r²SCAN+rVV10 gives RuO4 adsorbed on a full inhibitor layer of 1-hexyne (bound by BuCCH → C6H9* + ½ H2; 6.3 per nm²) on clean (0001) surface of ruthenium (1.57 nm² surface unit cell) (remark: not checked against measurements; the adsorbed precursor is ionized, so this holds only at about one per cell) a molecular adsorption energy (negative if bound) of -0.82 eV. r²SCAN+rVV10 gives trichloro(cyclopentadienyl)hafnium adsorbed on a full inhibitor layer of acetic acid (bound by AcOH + OH* → C2H3O2* + H2O; 6.7 per nm²), less one molecule per cell, on amorphous HfO2 with 6.7 OH per nm² (1.19 nm² cell) (remark: not checked against measurements; includes a rearrangement of the surface; one patch of a glass that a learned potential made) a molecular adsorption energy (negative if bound) of -1.14 eV. r²SCAN+rVV10 gives bis(ethylcyclopentadienyl)ruthenium adsorbed on a full inhibitor layer of 1,3-diisopropylimidazol-2-ylidene (bound by IiPr → C9H15N2* + ½ H2; 1.7 per nm²) on TiN(100) (clean surface) (1.78 nm² surface unit cell) (remark: not checked against measurements) a molecular adsorption energy (negative if bound) of -0.93 eV. optB88-vdW//r²SCAN+rVV10 gives tetrakis(dimethylamido)hafnium adsorbed on a full inhibitor layer of butanal (bound by butanal → C4H7O* + ½ H2; 5.4 per nm²), less one molecule per cell, on bare Pt(111) (1.67 nm² cell) (remark: not checked against measurements; the reference layer relaxed to a lower form) a molecular adsorption energy (negative if bound) of -0.93 eV. rev-vdW-DF2//r²SCAN+rVV10 predicts that (cyclopentadienyl)trimethoxohafnium adsorbed on a full inhibitor layer of acetic acid (bound by AcOH → C2H3O2* + ½ H2; 7.4 per nm²), less one molecule per cell, on clean (110) surface of tungsten (1.48 nm² surface unit cell) (remark: not checked against measurements) has a molecular adsorption energy (negative if bound) of -0.38 eV. optB88-vdW//r²SCAN+rVV10 gives bis(ethylcyclopentadienyl)ruthenium adsorbed on a full inhibitor layer of butyltrihydroxysilane (bound by Si(nBu)(OH)3 → SiC4H11O3* + ½ H2; 5.4 per nm²) on clean (111) surface of copper (1.48 nm² surface unit cell) (remark: not checked against measurements; the reference layer relaxed to a lower form) a molecular adsorption energy (negative if bound) of -0.70 eV. HSE06-D3(BJ)//r²SCAN+rVV10 predicts that (1-ethyl-1,4-cyclohexadiene)(ethylbenzene)ruthenium adsorbed on a-SiO2 substrate with 4.1 Si-CH3 sites per square nanometre (1.45 nm² surface unit cell) (remark: not checked against measurements; one patch of a glass that a learned potential made; the slab may have a lower form) has a molecular adsorption energy (negative if bound) of -0.85 eV. r²SCAN+rVV10 predicts that Si(NCO)4 adsorbed on a full inhibitor layer of aniline (bound by aniline → C6H6N* + ½ H2; 2.6 per nm²), less one molecule per cell, on clean (110) surface of molybdenum (1.54 nm² surface unit cell) (remark: not checked against measurements) has a molecular adsorption energy (negative if bound) of -2.90 eV. optB88-vdW//r²SCAN+rVV10 predicts that H2 adsorbed on amorphous WO3 with 4.1 OH per nm² (a model of tungsten's native oxide), carrying the product of Mo(PhEt)2 → Mo(PhEt)* + PhEt (1.46 nm² surface unit cell) (remark: not checked against measurements; one patch of a glass that a learned potential made; the precursor's own reaction is doubtful) has a molecular adsorption energy (negative if bound) of -0.15 eV. optB88-vdW//r²SCAN+rVV10 predicts that (cyclopentadienyl)tris(dimethylamido)hafnium adsorbed on H-passivated Si(110) with a single H bonded to every outermost Si atom (1.25 nm² surface unit cell) (remark: not checked against measurements) has a molecular adsorption energy (negative if bound) of -0.83 eV. r²SCAN+rVV10 predicts that H2 adsorbed on amorphous MoO3 with 4.1 OH per nm² (a model of molybdenum's native oxide), carrying the product of Mo(cht)(CO)3 → Mo(cht)(CO)2* + CO (1.46 nm² cell) (remark: not checked against measurements; one patch of a glass that a learned potential made; the precursor's own reaction is doubtful; the reference surface relaxed to a lower form) has a molecular adsorption energy (negative if bound) of -0.30 eV. optB88-vdW//r²SCAN+rVV10 predicts that H2 adsorbed on hydroxylated monoclinic ZrO2(-111), with 4.5 bridging OH per nm², carrying the product of Ru(dmbd)(CO)3 → Ru(dmbd)(CO)2* + CO (1.33 nm² surface unit cell) (remark: not checked against measurements) has a molecular adsorption energy (negative if bound) of -0.20 eV. ωB97M-V//r²SCAN+rVV10 gives H2 adsorbed on a full inhibitor layer of 2,2,6,6-tetramethyl-3,5-heptanedione (enol) (bound by Hthd + OH* → C11H19O2* + H2O; 1.8 per nm²) on amorphous Al2O3 with 7.2 OH/nm² (1.11 nm² surface unit cell) (remark: r2SCAN+rVV10 missed its lab check on layers' densities and losses; one patch of a glass that a learned potential made; the slab has a lower form) a molecular adsorption energy (negative if bound) of -0.16 eV.